Calculated properties

Formula & Case & Theory & Remark & Result \\
\hline
amorphous oxide with a metal composition of In:Ga:Zn = 2:3:1 & Ga atom (bonded to 4 O at 1.83 to 1.85 Å), non-defective cell, melt-quench realization 6 & r2SCAN meta-GGA & such values missed their lab check; a learned potential made the glass & quadrupole coupling C_Q of ⁷¹Ga -8.6 MHz; field-gradient asymmetry η 0.53 \\
amorphous Ga-Zn-O with Ga:Zn = 5:1 & Ga atom (bonded to 5 O; 3.98 Å from the defect) at an O vacancy (charge +2; the missing O was bonded to 2 Ga and 1 Zn; nearest metals Zn at 2.2 Å, Ga at 2.4 Å, Ga at 2.9 Å, Zn at 3.3 Å and Ga at 3.3 Å) & HSE06 on r2SCAN geometries & such values missed their lab check; a learned potential made the glass; includes a lasting rearrangement of the glass & quadrupole coupling C_Q of ⁷¹Ga 7.6 MHz \\